Formula  Space group  Case  Theory  Remark  Result
tetragonal Al₄FeMn₃  P4/mmm  Al_Mn⁰ defect (next to 8 Al and 6 Mn), 32-atom simulation cell, with respect to the elemental phases  vdW-DF-cx  doubtful: it includes the strain energy of another functional's geometry  defect formation energy 0.7 eV
TiVSi  P4/nmm  -  PET-MAD-S 1.6 (machine-learned potential)  -  atomic volume 14 Å3/atom
tetragonal Ba₄GaSn₈TlZn₆  I4̄2m  -  r2SCAN+SOC  -  atomic volume 27 Å3/atom
trigonal Si₂Ti  P3₂12  -  MS0  -  D(E) averaged from about 0.4 eV below to about 0.4 eV above E_F 0.382 states/eV per atom
trigonal Sb₂TeY₃  P3̄m1  (101̄0) slab, slab thickness = 11.2 Å  r2SCAN  -  average nearest-neighbour interatomic distance 2.977 Å; film thickness t from the outermost nuclear positions 10.29 Å; shortest nearest-neighbor distance 2.867 Å
monoclinic Ge₄Pd₃Ru  Pm  -  optPBE-vdW  -  D(E) averaged from about 0.4 eV below to about 0.4 eV above E_F 0.369 states/eV per atom
cubic CoFe₂Ge  F4̄3m  -  PBEsol  -  D(E) averaged from about 0.2 eV below to about 0.2 eV above E_F 0.475 states/eV per atom; Fermi velocity averaged over the Fermi surface 3.803 10⁵ m/s; degree of spin polarisation around E_F 30.47 %; shear modulus (VRH average) 87.48 GPa; Young's modulus (Voigt–Reuss–Hill average) 232.4 GPa; elastic stiffness constant C11 285.0 GPa
CoNi2Cu5  Pm  -  BEEF-vdW  -  D(E) averaged from about 0.4 eV below to about 0.4 eV above E_F 0.804 states/eV per atom; degree of spin polarisation around E_F -47.84 %; highest spin moment of any atom 1.661 μB
tetragonal CoLaSb₂  P4/nmm  (1 0 0) slab, slab thickness = 8.7 Å  HSE06  -  computed electronic band gap 0.0 eV
orthorhombic Pt₄Sn  Imma  -  PBEsol  -  D(E) averaged from about 0.2 eV below to about 0.2 eV above E_F 0.661 states/eV per atom
trigonal CaFeO₆Te  P312  -  LDA  -  computed widest band gap in the vicinity of the Fermi level 0.361 eV; computed HOMO-LUMO energy gap ΔE_HL 0.000 eV
trigonal S₆Sn₂Zr  P3̄1m  two-dimensional (2D) nanosheet, 2-layer-thick film  HSE06+D3  -  ionization potential 7.5 eV